- gas-phase reaction Ru(iPr-amd)3 + H2O → Ru(OH)(iPr-amd)2 + HiPr-amd, iPr-amd: N,N'-diisopropylacetamidinato: ωB97M-V//PBE0-D3(BJ) (remark: not checked against measurements; the saddle lies below the separated products; the barrier from the reactants' complex may be much higher) Δ‡H (one step, 298 K, from separated reactants) 58.3 kJ mol⁻¹, ΔG^‡ at 298 K, 1 bar for one step, referenced to isolated reactants 110 kJ mol⁻¹, ΔG^‡ at 500 K, 1 bar for one step, referenced to isolated reactants 144 kJ mol⁻¹, ΔG^‡ at 700 K, 1 bar for one step, referenced to isolated reactants 176 kJ mol⁻¹